First-principles data

We ran r2SCAN+U+rVV10 on GaCu2O4 [No. 74] and found that its magnetization M is 0.0 μB/atom. When Fe2AgLaO6 [No. 155] is calculated with r²SCAN, the magnetization M is 0.8 μB/atom. When In7Si2 [No. 12] is calculated with r²SCAN, the magnetization M is 0.0 μB/atom. When RuB3 [No. 187] is calculated with r²SCAN, the magnetization M is 0.0 μB/atom. When Li3MnC2O8 [No. 2] is calculated with r2SCAN+U, the magnetization M is 0.0 μB/atom. When Sc2NiO4 [No. 91] is calculated with r2SCAN+U, the magnetization M is 0.0 μB/atom. When Bi2MnTe4 [R-3m] is calculated with r2SCAN+rVV10, the magnetization M is 0.0 μB/atom. When MoSr2O4 [No. 56] is calculated with r2SCAN+U, the magnetization M is 0.0 μB/atom. We ran optB86b-vdW on BiBr [P-3m1] and found that its magnetization M is 0.0 μB/atom. We ran r2SCAN+rVV10 on phosphorus pentoxide (P2O5) [No. 4] and found that its magnetization M is 0.0 μB/atom. We ran r2SCAN+U on MnMoF5 [C2/c] (remark: the magnetic order is undecided) and found that its magnetization M is 0.3 μB/atom. We ran r²SCAN on RuFeO4 [No. 14] and found that its magnetization M is 0.0 μB/atom. When aluminum nitride (AlN) [No. 156] is calculated with r²SCAN, the magnetization M is 0.0 μB/atom. We ran r2SCAN+rVV10 on TiRuTeO7 [P-1] and found that its magnetization M is 0.0 μB/atom. We ran r2SCAN+rVV10 on NiRh2Sb3 [P-6m2] and found that its magnetization M is 0.0 μB/atom. When Cu2PSe4F [No. 111] is calculated with r2SCAN+rVV10, the magnetization M is 0.0 μB/atom.